Calculated properties

When neutral interstitial B (Bᵢ) in cubic V₄AlSe₈ in F4̄3m (26-atom cell, μ_i = μ_i(pure element)) is calculated with DFT-PBEsol, the formation energy is 1.60 eV.
We ran PBEsol+DMFT on the (101) surface of tetragonal Co₄Zn in I4/m (t_film = 8.9 Å) and found that its largest lasting moment of a d shell in the paramagnet is 1.415 μB, its largest instantaneous moment of a d shell is 1.764 μB and its mass enhancement of the quasiparticles is 2.952.
We ran r2SCAN0 on neutral antisite Cd on the Zn sublattice (Cd_Zn) (site 1 of 5) in rhombohedral MgCdZn₅O₇ in R3m (42-atom simulation cell) and found that its computed widest gap near the Fermi level is 2.903 eV and its computed gap between filled and empty levels is 2.903 eV.
When the (001) surface of orthorhombic BiAlO₃ in Pcca (t_film = 19.6 Å) is calculated with DFT-r2SCAN, the ionization potential is 5.86 eV.
When the (001) surface of VCr2Pt8 in Immm (11.5 Å film) is calculated with r2SCAN+rVV10 (remark: doubtful: it includes the strain energy of another functional's geometry), the surface energy is 2.43 J/m2.
We ran DFT-PBEsol on hexagonal BaPb₂Br₃I₃ in P6̄ and found that its hole mass (harmonic mean over directions) is 0.680 m_e, its shear modulus (Hill average) is 14.96 GPa, its Young's modulus (Hill average) is 39.39 GPa, its highest zone-centre vibration of the computed cell is 132.1 cm⁻¹, its Poisson's ratio (Hill average) is 0.317 and its longitudinal speed of sound in a polycrystal is 2.890 km/s.
We ran DFT-r2SCAN on a neutral Ir monovacancy (V_Ir) in orthorhombic IrNiCu₂Al₄ in Cmm2 (32-atom simulation cell) and found that its mean outward shift of the defect site's first shell of neighbours is -0.040 Å and its largest shift of a host atom is 0.117 Å.
When monoclinic ordered Ge₁.₅Si₃.₅C in Cm is calculated with MN12-SX, the density of states within about 0.4 eV of the Fermi level is 0.020 states/eV per atom.
When a neutral Ta monovacancy (V_Ta) (next to 4 Mo and 4 Ta) in rhombohedral Ta₃Mo₅ in R3m (supercell of 32 atoms, under tantalum-rich conditions) is calculated with r2SCAN+SOC, the formation energy is 3.51 eV.
We ran EV93 on substitutional Ag on the Zn site (Ag_Zn) in ilmenite-type zinc metatitanate (substituted fraction x = 1/8) and found that its computed widest gap near the Fermi level is 2.319 eV and its computed gap between filled and empty levels is 0.000 eV. When undoped ZnTiO3 (R-3) is measured, the band gap is 3.1 eV.
We ran r2SCAN+SOC on substitutional Al on the Ge site (Al_Ge) (4-fold site) in orthorhombic Ca₂Pd₄SnGe₃ in C222 (substituted fraction x = 1/9) and found that its density of states within about 0.4 eV of the Fermi level is 0.437 states/eV per atom.
We ran r2SCAN+D3(BJ) on a freestanding sheet of orthorhombic MoReSe₄ in Pmmn (2-layer) and found that its cleavage energy is 0.49 J/m2.
We ran mBEEF on monoclinic Cs₂TiF₄Cl₂ in C2/m (remark: doubtful) and found that its hole mass (harmonic mean over directions) is 4.298 m_e.
We ran DFT-PBEsol on tetragonal Cd₄Sn₄SeS₅Te₂ in I4mm and found that its formation energy is -0.39 eV/atom.
We ran DFT-r2SCAN on monoclinic Ba₂ZnHg₃Al₂Ge₂ in C2 and found that its density of states within about 0.4 eV of the Fermi level is 0.305 states/eV per atom and its energy of mixing from BaZn2AlGe and BaHg2AlGe in the Imm2 structure is -17.93 meV/atom.
When the (100) surface of tetragonal LaIr₂GeP in P4/nmm (t_film = 6.2 Å) is calculated with r2SCAN+SOC, the surface energy is 1.23 J/m2.